gas-phase dissociation CoCl2(OH)⁺ (rearranged) → CoCl2 + OH⁺ by ωB97M-V//ωB97X-D3(BJ) (remark: not checked against measurements; unsure, as CCSD(T) disagrees) -> energy change on dissociation at 0 K 4.34 eV
the aqueous cleavage of the Ge-Si bond of Ge(SiH3)3-SiH3 (a cluster model of SiGe) by F⁻, 3 further explicit waters, etchant at 1 mol/L, direct path with no adduct by LC-ωPBE-D3(BJ)/SMD//B3LYP-D4 (remark: this method missed its lab check) -> G_rel of the reactant complex (RC) at 25 °C, with the infinitely separated reactants set to zero 36.6 kJ mol⁻¹, ΔG‡ of the first step (concerted Ge–F formation and Ge–Si cleavage) measured from the separated reactants at 25 °C 195.7 kJ mol⁻¹, ΔG(INT) relative to isolated reactants (bond cleaved, new group on central atom, T = 25 °C) 196.3 kJ mol⁻¹, G(TS2) − G(separated reactants) for the Ge–O bond-forming and H-transfer step at 25 °C 199.6 kJ mol⁻¹, Gibbs energy ΔG of the post-reactive complex relative to the reactants at infinite separation (25 °C) 78.8 kJ mol⁻¹